Calculated properties

We ran r²SCAN on an O atom (bonded to 2 Ga and 1 Zn at 1.84 to 1.98 Å) (the higher in coupling of 2 such) in am-InGaZnO₄ (quenched structure 7, no defects) (remark: such values missed their lab check; a learned potential made the glass) and found that its ¹⁷O quadrupole coupling C_Q (eQV_zz/h) is 6.10 MHz and its η (EFG) is 0.50.
When an O atom (bonded to 2 Ga and 1 Zn at 1.84 to 1.98 Å) in amorphous indium gallium zinc oxide with an atomic ratio of In:Ga:Zn = 1:3:2 (quenched structure 4, no defects) is calculated with HSE06 on r2SCAN geometries (remark: such values missed their lab check; a learned potential made the glass), the ¹⁷O quadrupole coupling C_Q (eQV_zz/h) is 6.16 MHz.
When an O atom (bonded to 3 In and 1 Ga; 3.90 Å from the defect) at an O vacancy holding two H (charge 0; as two H on metals; the missing O was bonded to 2 In and 2 Zn; nearest metals Zn at 1.8 Å, In at 2.2 Å, In at 2.4 Å, Zn at 3.0 Å and Ga at 3.4 Å) in amorphous In-Ga-Zn oxide (In:Ga:Zn = 1:1:2) is calculated with r²SCAN (remark: such values missed their lab check; a learned potential made the glass), the ¹⁷O quadrupole coupling C_Q (eQV_zz/h) is 3.24 MHz and the η (EFG) is 0.88.
When an O atom (bonded to 2 In, 1 Ga and 1 Zn; 2.86 Å from the defect) (the higher in coupling of 2 such) at an O vacancy holding one H (charge +1; as H on metal; the missing O was bonded to 2 In and 1 Zn; nearest metals In at 2.1 Å, In at 2.1 Å, Zn at 2.2 Å, In at 3.2 Å and Zn at 3.2 Å) in amorphous In-Ga-Zn oxide (In:Ga:Zn = 5:1:3) is calculated with r²SCAN (remark: such values missed their lab check; a learned potential made the glass), the ¹⁷O quadrupole coupling C_Q (eQV_zz/h) is 2.82 MHz and the η (EFG) is 0.19.